Computed values

Compound & Symmetry & Case & Functional & Remark & Result & expt. \\
\hline
Zr₄CN₃ & P4/mmm & substitutional S on the C site, 1 in 4 & DFT (r2SCAN) & - & lattice parameter a 3.291 angstrom; c-axis length 9.320 angstrom; ⟨d⟩ from the doped site to its 6 NNs 2.477 angstrom; ΔV_atom/V_atom 2.488 % & - \\
Mo₂CaGe₂C & P4/mmm & - & DFT (r2SCAN) & - & lattice parameter a 4.196 angstrom; c-axis length 5.655 angstrom & - \\
Al₆GaAs₇ & R3 & substitutional Se on the As site (site 1 of 3), 1 in 28 & DFT (r2SCAN) & - & lattice parameter a 10.63 angstrom; c-axis length 9.819 angstrom; ⟨d⟩ from the doped site to its 4 NNs 2.559 angstrom; ΔV_atom/V_atom -0.101 % & - \\
Zn₉Ru₂La₃ & C2/m & substitutional Sr on the La site (17-fold site), 1 in 6 & DFT (r2SCAN) & - & lattice parameter a 13.27 angstrom; unit-cell parameter b 9.655 angstrom; c-axis length 4.406 angstrom; ⟨d⟩ from the doped site to its 17 NNs 3.309 angstrom; ΔV_atom/V_atom 0.987 % & - \\
Ga₁₂ZrSc₃ & P4/mmm & - & DFT (r2SCAN) & - & lattice parameter a 4.077 angstrom; c-axis length 16.32 angstrom & - \\
ZnCu₃Ca₂ & Fmmm & - & DFT (r2SCAN) & - & lattice parameter a 7.889 angstrom; unit-cell parameter b 8.396 angstrom; c-axis length 14.52 angstrom & - \\
Si₅C & P6̄m2 & substitutional O on the C site, 16.7% O & DFT-PBEsol & - & lattice parameter a 3.575 angstrom; c-axis length 17.88 angstrom; ⟨d⟩ from the doped site to its 4 NNs 2.143 angstrom; ΔV_atom/V_atom -0.868 % & - \\
Ba₄Ge₂O & P2₁/m & - & DFT (r2SCAN) & - & lattice parameter a 7.909 angstrom; unit-cell parameter b 7.436 angstrom; c-axis length 8.541 angstrom & - \\
CaMgP2Se6 & R3 & - & HSE06+D3 & - & lattice parameter a 6.577 angstrom; c-axis length 20.85 angstrom; ρ_calc 3.827 g/cm³; average nearest-neighbor distance ⟨dNN⟩ 2.320 angstrom; average Se nearest-neighbor distance 2.187 angstrom & - \\
Ba2CuO4 & I4/mmm & - & DFT (r2SCAN) & - & lattice parameter a 4.009 angstrom; c-axis length 12.91 angstrom & Ba2CuO4 (I4/mmm): a = 3.85, c = 14.6 Å (film) \\
RuMo₃Nb₄ & Pmmm & - & DFT (r2SCAN) & - & lattice parameter a 3.197 angstrom; unit-cell parameter b 4.543 angstrom; c-axis length 9.067 angstrom; ρ_calc 9.588 g/cm³; average nearest-neighbor distance ⟨dNN⟩ 2.760 angstrom; mean Ru–neighbor distance (8 nearest neighbors) 2.771 angstrom & - \\
Mn₃PdPt₂Fe₂ & C2/m & - & DFT-PBEsol & - & lattice parameter a 7.363 angstrom; unit-cell parameter b 7.469 angstrom; c-axis length 5.338 angstrom; ρ_calc 12.04 g/cm³; average nearest-neighbor distance ⟨dNN⟩ 2.622 angstrom; mean Mn–neighbor distance (12 nearest neighbors) 2.663 angstrom & - \\
stannite SnHgCu₂Te₄ & - & substitutional Cl on the Te site, 1 in 16 & DFT (r2SCAN) & - & lattice parameter a 6.192 angstrom; c-axis length 12.55 angstrom; ⟨d⟩ from the doped site to its 4 NNs 2.783 angstrom; ΔV_atom/V_atom -0.722 % & - \\
Hf₃Mn₂S₈ & C2/m & - & hybrid DFT (HSE06) & doubtful: two programs disagree under PBEsol & lattice parameter a 12.14 angstrom & - \\
In8PAs7 & Cm & - & DFT (r2SCAN) & - & lattice parameter a 29.16 angstrom; unit-cell parameter b 4.294 angstrom; c-axis length 7.436 angstrom & - \\
CoRh₂W & Amm2 & substitutional Ni on the Co site, 1 in 8 & DFT-PBEsol & - & lattice parameter a 4.238 angstrom; unit-cell parameter b 5.365 angstrom; c-axis length 9.217 angstrom; ⟨d⟩ from the doped site to its 12 NNs 2.647 angstrom; ΔV_atom/V_atom 0.100 % & - \\
Sn₂Pb₄SeTe₅ & P3m1 & - & DFT (r2SCAN) & - & lattice parameter a 4.540 angstrom & - \\
NpOS & P4/nmm & As substituting for S, 1 in 8 & DFT-PBEsol & - & lattice parameter a 3.743 angstrom; c-axis length 6.637 angstrom; ⟨d⟩ from the doped site to its 13 NNs 3.041 angstrom; ΔV_atom/V_atom 0.647 % & - \\
LiHFeAsO₅ & P1̄ & substitutional Br on the O site (site 4 of 5), 1 in 20 & DFT (r2SCAN) & not the ground state & lattice parameter a 5.377 angstrom; unit-cell parameter b 5.598 angstrom; c-axis length 7.563 angstrom; ΔV_atom/V_atom 5.689 % & - \\
BaSb₂P & C2/m & substitutional Rb on the Ba site, 1 in 8 & DFT (r2SCAN) & - & lattice parameter a 12.44 angstrom; unit-cell parameter b 8.598 angstrom; c-axis length 5.385 angstrom; ⟨d⟩ from the doped site to its 7 NNs 3.653 angstrom; ΔV_atom/V_atom 0.745 % & - \\
InPt₂Np₂ & P4/mbm & - & DFT-PBEsol & not the ground state & lattice parameter a 7.630 angstrom; c-axis length 3.653 angstrom; ρ_calc 15.29 g/cm³; average nearest-neighbor distance ⟨dNN⟩ 2.845 angstrom; minimum interatomic distance 2.812 angstrom & - \\
pyrochlore Ru₂Ca₂O₇ & - & substitutional Lu on the Ca site, 1 in 8 & DFT (r2SCAN) & - & lattice parameter a 10.15 angstrom; ⟨d⟩ from the doped site to its 2 NNs 2.119 angstrom; ΔV_atom/V_atom -0.441 % & - \\
Ta₃Mg₅N₈ & R3̄m & - & DFT (r2SCAN) & - & lattice parameter a 6.150 angstrom; c-axis length 15.17 angstrom & - \\
LaYAl2 & P4/mmm & Pb substituting for Al, 1 in 16 & DFT (r2SCAN) & - & lattice parameter a 3.727 angstrom; c-axis length 7.444 angstrom; ⟨d⟩ from the doped site to its 13 NNs 3.437 angstrom; ΔV_atom/V_atom 1.491 % & - \\